When AlGa4AsP3Sb (space group No. 8) is calculated with SevenNet-l3i5 (machine-learned potential), the enthalpy of formation is -0.36 eV atom⁻¹.

When Ta4C3P (space group No. 221) is calculated with PET-OMat-S (machine-learned potential), the enthalpy of formation is -0.30 eV atom⁻¹.

When BiSr6Na2SbO12 (space group No. 148) is calculated with DFT (PBE), the enthalpy of formation is -2.22 eV atom⁻¹.

When SnCdZnO4 (space group No. 26) is calculated with DFT (PBEsol), the enthalpy of formation is -1.43 eV atom⁻¹.

When Hf3Zr2C2N3 (space group R3m) is calculated with DFT (PBE), the enthalpy of formation is -1.48 eV atom⁻¹.

When ordered W0.25Mo0.75S2 (space group No. 6) is calculated with DFT-LDA (remark: doubtful: it includes the strain energy of another functional's geometry), the enthalpy of formation is -0.89 eV atom⁻¹.

When Nb2AlC MAX phase (space group P63/mmc) is calculated with MACE-MPA-0 (machine-learned potential), the enthalpy of formation is -0.57 eV atom⁻¹.

We ran DFT (PBEsol) on Nb2Ta2TiN5 (space group No. 12) and found that its enthalpy of formation is -1.31 eV atom⁻¹.

When Ba6BiLiN2 (space group No. 187) is calculated with SevenNet-0 (machine-learned potential), the enthalpy of formation is -0.60 eV atom⁻¹.

When AlScY2O6 (space group No. 146) is calculated with DFT (PBEsol), the enthalpy of formation is -3.45 eV atom⁻¹.

When NiSe (space group No. 129) is calculated with PBE+D3(BJ), the enthalpy of formation is -0.22 eV atom⁻¹. In experiments on NiSe (phase not stated), the formation enthalpy is -14.7 kcal/mol (precipitated).

When a sheet of HfPt2Se6 (space group C2/m) (1 layer) is calculated with PBE+D3(BJ), the enthalpy of formation is -0.52 eV atom⁻¹.

When HfZrTiGeO8 (space group P2) is calculated with DFT (PBEsol), the enthalpy of formation is -2.97 eV atom⁻¹.

When a sheet of 3R-MoSSe (space group R3m) (1 layer) is calculated with SCAN (remark: doubtful: it includes the strain energy of another functional's geometry), the enthalpy of formation is -0.80 eV atom⁻¹.

When zinc-blende TiC (space group No. 216) is calculated with LAK (remark: doubtful: it includes the strain energy of another functional's geometry), the enthalpy of formation is -0.31 eV atom⁻¹. In the lab, TiC (Fm-3m) shows a formation enthalpy of -183.7 kJ/mol (298 K, nonstoichiometric compound).

When SbI3Cl8 (space group No. 2) is calculated with PBE+D3(BJ), the enthalpy of formation is -0.64 eV atom⁻¹.

We ran PBE+D3 on a two-dimensional structure of Cd2SbPS6 (space group No. 8) (1-layer slab) and found that its enthalpy of formation is -0.31 eV atom⁻¹.

When Hf2V2CN3 (space group C2/m) is calculated with DFT-LDA (remark: doubtful: it includes the strain energy of another functional's geometry), the enthalpy of formation is -1.66 eV atom⁻¹.

When SnHf2SiO8 (space group No. 6) is calculated with DFT (PBEsol), the enthalpy of formation is -2.79 eV atom⁻¹.

When ordered Sc0.8Al0.2N (space group No. 139) is calculated with DFT-LDA (remark: doubtful: it includes the strain energy of another functional's geometry), the enthalpy of formation is -2.34 eV atom⁻¹.

When PtSn4-type Sn4Ir is calculated with PET-OMat-S (machine-learned potential), the enthalpy of formation is -0.19 eV atom⁻¹.

When FeCo2Ni (space group P4/mmm) is calculated with vdW-DF-cx (remark: doubtful: it includes the strain energy of another functional's geometry), the enthalpy of formation is 0.03 eV atom⁻¹.

We ran PET-OMAD-S (machine-learned potential) on Ta2WTiGe4Si4 (space group No. 21) and found that its enthalpy of formation is -0.39 eV atom⁻¹.

We ran DFT-LDA on ordered GaSe0.5S0.5 (space group No. 187) and found that its enthalpy of formation is -0.66 eV atom⁻¹.

We ran DFT (PBE) on LiSi2N3 (space group Cmc21) and found that its enthalpy of formation is -1.16 eV atom⁻¹.

We ran DFT (PBE) on Al3GaZn5MgO12 (space group No. 8) and found that its enthalpy of formation is -2.03 eV atom⁻¹.

When ordered MoS0.5Se1.5 (space group No. 8) is calculated with PBE+D3(BJ), the enthalpy of formation is -0.76 eV atom⁻¹.

We ran DFT (PBEsol) on AlCoMnSi (space group No. 216) and found that its enthalpy of formation is -0.49 eV atom⁻¹.

We ran DFT-LDA on VZr6Te2 (space group No. 189) and found that its enthalpy of formation is -0.50 eV atom⁻¹.

When ordered In0.25Al0.75N (space group No. 156) is calculated with PET-OMat-S (machine-learned potential), the enthalpy of formation is -1.00 eV atom⁻¹.

We ran SevenNet-0 (machine-learned potential) on ScCd3 (space group P63/mmc) and found that its enthalpy of formation is -0.23 eV atom⁻¹.

We ran DFT-LDA on Ti2CaPbO6 (space group No. 121) and found that its enthalpy of formation is -3.21 eV atom⁻¹.